Within PBEsol, trigonal Al1 As2 Ga2 P1(11-20) in P3m1, no. 156 (5.9-Å-thick slab) is found to have a surface formation energy of 0.8 J m-2.
Within PBE+D4, beta-gallium sesquioxide(100) in C2/m, no. 12 (12.1-Å-thick slab) (remark: doubtful: it includes the strain energy of another functional's geometry) is found to have a surface formation energy of 0.9 J m-2.
rhombohedral Al4 Pd1 Zn1(11-20) in R-3m, no. 166 (8.3-Å-thick slab) was studied in r²SCAN (remark: doubtful: it includes the strain energy of another functional's geometry), where its surface formation energy equals 1.3 J m-2.
The (11-20) surface of La2ScAlO6 in R-3 (5.6 Å film) was studied in MACE-MPA-0 (machine-learned potential), where its surface formation energy equals 0.9 J m-2.
CuPt-ordered Ga2AsSb(11-20) (8.3-Å-thick slab) was studied in MACE-MPA-0 (machine-learned potential), where its surface formation energy equals 0.4 J m-2.
Within PBEsol, monoclinic Ge3 Mo1 Si3 W2(010) in Cm, no. 8 (9.3-Å-thick slab) (remark: doubtful: it includes the strain energy of another functional's geometry) is found to have a surface formation energy of 2.2 J m-2.
tetragonal As1 Ga5 Sb4(100) in I-4m2, no. 119 (4.3-Å-thick slab) was studied in PET-MAD-S 1.6 (machine-learned potential), where its surface formation energy equals 0.5 J m-2.
Within PET-OMat-S+D3(BJ) (machine-learned potential), beta-GaAlO3(100) (5.9-Å-thick slab) is found to have a surface formation energy of 0.7 J m-2.
tetragonal tungsten digermanide(001) in I4/mmm, no. 139 (8.2-Å-thick slab) was studied in PBE, where its surface formation energy equals 1.4 J m-2.
Within PET-OMat-S (machine-learned potential), tetragonal Co2 Fe1 Ni2(110) in I4/mmm, no. 139 (3.5-Å-thick slab) is found to have a surface formation energy of 2.4 J m-2.
The (001) surface of ZrSnO4 in I41/amd (3.4 Å film) was studied in MACE-MPA-0+D3(BJ) (machine-learned potential), where its surface formation energy equals 1.6 J m-2.
Within PBEsol+D3(BJ), rhombohedral As1 Ga1 In1 Sb1(11-20) in R3m, no. 160 (8.8-Å-thick slab) (remark: doubtful: it includes the strain energy of another functional's geometry) is found to have a surface formation energy of 0.8 J m-2.
The (11-20) surface of AlCu in R-3m (9.6 Å film) was studied in PET-OMat-S (machine-learned potential), where its surface formation energy equals 1.2 J m-2.
tetragonal Mn1 Ni1 O2(110) in P4/mmm, no. 123 (4.4-Å-thick slab) was studied in PET-OMat-S (machine-learned potential) (remark: not the ground state), where its surface formation energy equals 0.6 J m-2.
The (010) surface of TaW in Cmmm (13.9 Å film) was studied in EAM (force field), where its surface formation energy equals 2.3 J m-2.
Within PBE, rock-salt scandium(III) nitride(001) in Fm-3m, no. 225 (11.2-Å-thick slab) (remark: doubtful: it includes the strain energy of another functional's geometry) is found to have a surface formation energy of 1.1 J m-2.
rhombohedral Co1 Li1 O1 Se1(11-20) in R3m, no. 160 (4.7-Å-thick slab) was studied in PBEsol, where its surface formation energy equals 1.0 J m-2.
Within r²SCAN, orthorhombic O4 Si1 Sn1(010) in Cmmm, no. 65 (6.5-Å-thick slab) (remark: doubtful: it includes the strain energy of another functional's geometry) is found to have a surface formation energy of 1.3 J m-2.
Within SevenNet-0 (machine-learned potential), monoclinic zirconium titanate(100) in C2/m, no. 12 (15.2-Å-thick slab) is found to have a surface formation energy of 1.0 J m-2.
Within PBEsol, tetragonal N5 Ta4(001) in I4/m, no. 87 (4.3-Å-thick slab) is found to have a surface formation energy of 1.6 J m-2.
tetragonal germanium monoarsenide(100) (5.6-Å-thick slab) was studied in r²SCAN (remark: doubtful: it includes the strain energy of another functional's geometry), where its surface formation energy equals 0.6 J m-2.
rhombohedral Co1 Ni1 Si4(11-20) in R-3m, no. 166 (3.8-Å-thick slab) was studied in MACE-MPA-0 (machine-learned potential), where its surface formation energy equals 1.5 J m-2.
rhombohedral Ba1 Pb3(0001) in R-3m, no. 166 (5.7-Å-thick slab) was studied in PET-OMAD-S (machine-learned potential), where its surface formation energy equals 0.3 J m-2.
Within PBE, rock-salt rubidium chloride(001) (19.6-Å-thick slab) (remark: doubtful: it includes the strain energy of another functional's geometry) is found to have a surface formation energy of 0.1 J m-2.